First-principles data

C2H5 adlayer on the Al-terminated Al3Ta(110) surface, 1.4 nm² cell by rev-vdW-DF2 (remark: not checked against measurements; may be far too high, as forms that rebuild the surface were set aside) => mean formation energy per adsorbate (8.6 per nm², against CH4(g) and H2(g)) 1.67 eV
adlayer of TiCp on Si-terminated C49-TiSi2(021) (axes a < c < b), 1.36 nm² cell by r²SCAN+rVV10//rev-vdW-DF2 (remark: not checked against measurements) => mean formation energy per adsorbate (2.9 per nm², against Ti(s), CH4(g) and H2(g)) 3.74 eV